DFT results

Formula  Space group  Case  Method  Remark  Result
CsRbSnF6  P3m1  -  DFT (PBEsol)  doubtful  directional harmonic mean hole mass ⟨1/m_h*⟩⁻¹ 8.160 m_e
ScInN2  Pmmn  -  DFT (PBE)  doubtful  directional harmonic mean hole mass ⟨1/m_h*⟩⁻¹ 0.598 m_e
2H-tungsten ditelluride  -  two-dimensional structure, thickness of 3 layers  GLLB-SC  -  directional harmonic mean hole mass ⟨1/m_h*⟩⁻¹ 0.377 m_e
Al6Sb2PAs3  P31m  -  DFT (PBEsol)  -  directional harmonic mean hole mass ⟨1/m_h*⟩⁻¹ 0.280 m_e; shear modulus (VRH average) 34.76 GPa; isotropic Young's modulus in the Voigt–Reuss–Hill (VRH) scheme 88.90 GPa; ω_max(Γ) of the simulation cell 421.1 cm-1; ΔE_mix vs. P3m1 Al2PAs and P3m1 Al2SbAs -6.381 meV/atom; Poisson's ratio from the Hill-averaged bulk and shear moduli 0.279
MoWS2Te2  Cm  -  DFT (PBEsol)  -  directional harmonic mean hole mass ⟨1/m_h*⟩⁻¹ 0.837 m_e
α-PtO2  P-3m1  sheet, 1 layer  r2SCAN+D3(BJ)  doubtful  directional harmonic mean hole mass ⟨1/m_h*⟩⁻¹ 3.042 m_e
tetradymite-type Bi2Te2Se  -  two-dimensional structure, thickness of 2 layers  PBE+D3(BJ)  -  directional harmonic mean hole mass ⟨1/m_h*⟩⁻¹ 0.256 m_e
ZnCdBe2Te2Se2  Cm  -  DFT (PBEsol)  doubtful  directional harmonic mean hole mass ⟨1/m_h*⟩⁻¹ 0.323 m_e
alpha-germanium selenide  -  two-dimensional structure, thickness of 3 layers  rev-vdW-DF2  doubtful  directional harmonic mean hole mass ⟨1/m_h*⟩⁻¹ 0.235 m_e
SnGe2SiO8  P-1  -  DFT (PBEsol)  -  directional harmonic mean hole mass ⟨1/m_h*⟩⁻¹ 1.341 m_e; ΔE_mix vs. C2/m Ge3SiO8 and C2/m Sn3SiO8 27.75 meV/atom
ZnK4AsP  R3m  -  DFT (PBEsol)  doubtful  directional harmonic mean hole mass ⟨1/m_h*⟩⁻¹ 2.156 m_e
half-Heusler NiTiSi  -  -  DFT (PBE)  -  directional harmonic mean hole mass ⟨1/m_h*⟩⁻¹ 1.150 m_e
YScInN3  Imm2  -  r2SCAN+D3(BJ)-ATM  doubtful  directional harmonic mean hole mass ⟨1/m_h*⟩⁻¹ 0.636 m_e
SnK4I6  Pbam  -  DFT (PBE)  -  directional harmonic mean hole mass ⟨1/m_h*⟩⁻¹ 2.039 m_e
BaSnF4  P4/nmm  -  SCAN  doubtful  directional harmonic mean hole mass ⟨1/m_h*⟩⁻¹ 2.128 m_e
SnTiSrBaO6  Pmm2  -  RPBE  doubtful  directional harmonic mean hole mass ⟨1/m_h*⟩⁻¹ 1.082 m_e